Calculated properties

InAu6O8 (Fm-3m) by DFT (PBEsol) (remark: doubtful: two programs disagree under PBEsol) → formation energy per atom -0.28 eV atom⁻¹
Ru5Mo (Cmmm) by HSE06 hybrid DFT → formation energy per atom 0.08 eV atom⁻¹
Sn3Zn6In2Sr4Ge5 (Fmm2) by HSE06 hybrid DFT → formation energy per atom -0.34 eV atom⁻¹
AlBa2GeP (P2_1/m) by PET-OMat-S (machine-learned potential) → formation energy per atom -0.70 eV atom⁻¹